rev-vdW-DF2 gives the reaction SiH4* + Cl* → SiH3* + HCl* on Si-terminated Mo3Si(110) precovered with 8.9 Cl per nm² (supercell area of 1.35 nm²) (remark: the layer rearranges into a higher form than its reference, and a lower one may exist) a stretched Si-H bond length in the TS geometry (bond breaking) of 1.93 Å, a H-Cl separation at the saddle point for the nascent bond of 1.68 Å, a magnitude of the imaginary vibrational wavenumber at the saddle point, slab kept rigid of 823 cm⁻¹, a net Bader charge on the adsorbate in the activated complex of -0.37 e and a ΔE_ZPE‡ for the forward reaction of -0.07 eV.
rev-vdW-DF2 predicts that the reaction SiH2I* → SiHI* + H* on Si-terminated HfSi(210) (axes b < c < a) (remark: the barrier may be far too high, as the path may not begin at the reactant's lowest pose) has a stretched Si-H bond length in the TS geometry (bond breaking) of 2.00 Å, a magnitude of the imaginary vibrational wavenumber at the saddle point, slab kept rigid of 761 cm⁻¹, a net Bader charge on the adsorbate in the activated complex of -0.68 e and a ΔE_ZPE‡ for the forward reaction of -0.07 eV.
rev-vdW-DF2 predicts that SiH3N(CH3)2(ads) → SiH2N(CH3)2(ads) + H(ads) on TiSi2(111) (C54 phase, Si termination, Br precoverage 8.8 nm⁻²) (supercell area of 1.36 nm²) (remark: the layer has a lower arrangement that the search missed; the surface itself rearranges; the search may have missed a lower arrangement of the layer; may include a further rebuilding of the surface; the layer is metastable) has a stretched Si-H bond length in the TS geometry (bond breaking) of 2.34 Å, a magnitude of the imaginary vibrational wavenumber at the saddle point, slab kept rigid of 781 cm⁻¹, a net Bader charge on the adsorbate in the activated complex of -0.14 e and a ΔE_ZPE‡ for the forward reaction of -0.05 eV.
rev-vdW-DF2 gives the elementary step SiH4* → SiH3* + H* on the Si termination of tetragonal WSi2(112) at 8.0 nm⁻² Cl precoverage (supercell area of 1.24 nm²) (remark: the layer has a lower arrangement that the search missed; the surface itself rearranges; counts from the reactant's rearranged layer; may include a further rebuilding of the surface) a stretched Si-H bond length in the TS geometry (bond breaking) of 1.93 Å, a magnitude of the imaginary vibrational wavenumber at the saddle point, slab kept rigid of 1050 cm⁻¹, a net Bader charge on the adsorbate in the activated complex of -0.25 e and a ΔE_ZPE‡ for the forward reaction of -0.05 eV.
rev-vdW-DF2 predicts that the surface reaction SiH2I2* → SiHI2* + H* on silicon-terminated NiSi2(111) precovered with 5.2 CH2CHCH2/nm² (supercell area of 1.15 nm²) (remark: the layer has a lower arrangement that the search missed; the surface itself rearranges; the search may have missed a lower arrangement of the layer; the barrier may be too low, as DFT didn't follow the whole path) has a stretched Si-H bond length in the TS geometry (bond breaking) of 2.07 Å, a magnitude of the imaginary vibrational wavenumber at the saddle point, slab kept rigid of 440 cm⁻¹, a net Bader charge on the adsorbate in the activated complex of -0.50 e and a ΔE_ZPE‡ for the forward reaction of -0.13 eV.